First-principles data

[DFT (r2SCAN)] Ca₇AlIr₁₆O₄₈ (space group Cm, no. 8): D_calc = 7.63 g/cc, ΔE vs. competing phases = 61 meV atom⁻¹, E_coh = 5.10 eV per atom
[DFT (r2SCAN)] rock-salt yttrium antimonide(100) (space group Fm3̄m, no. 225): workfunction = 4.07 eV
[DFT (r2SCAN)] Ta₄BeB₃ (space group Amm2, no. 38): average volume per atom = 11.6 Å³ per atom
[DFT (r2SCAN)] AgCuCdSnSe₄(101) (space group I4̄, no. 82): specific surface energy = 0.35 J/m2
[r²SCAN+U ΔSCF, scaled to measurement] Sr₃Al₂O₆ (tristrontium aluminate) (space group I4/mmm, no. 139): predicted lowest Ce³⁺ 4f → 5d excitation energy = 1.87 eV
[DFT (r2SCAN)] VS₂I₂ (space group P1̄, no. 2): net spin moment = 0.00 μ_B/atom
[DFT (r2SCAN)] spinel trinickel tetrasulfide: E_form = -0.49 eV per atom; vs observed: formation enthalpy = -301.2 kJ/mol (298 K)
[DFT (r2SCAN)] Tb₂Pd₂In (space group P4/mbm, no. 127): average volume per atom = 22.0 Å³ per atom
[RPBE] GdFeNi₄(110) (space group Cmmm, no. 65), slab: large: adsorption energy of atomic hydrogen at the GGA-RPBE level = -0.70 eV, adsorption energy of atomic oxygen at the GGA-RPBE level = -1.73 eV, RPBE adsorption energy difference E_ads(H) − E_ads(O) = 1.03 eV
[r²SCAN+U] MnAsO₄ (manganese(III) arsenate) (space group P2₁/c, no. 14): net spin moment = 0.67 μ_B/atom
[HSE06 with spin-orbit coupling where it matters, averaged at 300 K, over all directions] PtSnS (space group P213): average hole effective mass (HSE06) = 0.35 m_0
[DFT (r2SCAN)] Sc₃PN(121) (space group Pnma, no. 62): specific surface energy = 1.59 J/m2